DFT results

Within ωB97M-V//r2SCAN+rVV10, the ligand transfer O* + Htfac → O-H* + tfac* (tfac = trifluoroacetylacetonate), which hands tfac to a top Zn atom (originally bonded to 3 O) on bare wurtzite ZnO(10-10) (1.34 nm² cell) (remark: not checked against measurements) is found to have an adsorption energy of the unreacted molecule (negative = exothermic) of -1.43 eV, a ΔE from the separated reactants to the product of -2.19 eV and a reaction energy (from the separated reactants to the product, in the surface's lowest form found) of -2.60 eV.

gaseous Ta(NEt2) (name: (diethylamido)tantalum) was studied in B2GP-PLYP-D3(BJ)//ωB97X-D3(BJ) (remark: the singlet is spin-contaminated, so the true gap is probably about twice this; spin-contaminated), where its singlet energy relative to the triplet (without ZPE) equals 0.36 eV.